Calculations on α-GeTe (R3m) with HSE06 yield an assured valence-band density of states effective mass at the HSE06 level of 0.83 m0.

Calculations on CdGe2I6 (P-31m) with HSE06 yield an assured valence-band density of states effective mass at the HSE06 level of 0.81 m0 and an average in-plane hole effective mass (HSE06) of 1.031 m0.

Calculations on calcium magnesium nitride (P-3m1) with HSE06 yield an assured valence-band density of states effective mass at the HSE06 level of 1.33 m0.

Calculations on Ca7SnN6 (Ibam) with HSE06 yield an assured valence-band density of states effective mass at the HSE06 level of 6.15 m0.

With HSE06, we obtain for ScInTe3 (Cmc21) an assured valence-band density of states effective mass at the HSE06 level of 0.36 m0 and an average in-plane hole effective mass (HSE06) of 0.403 m0.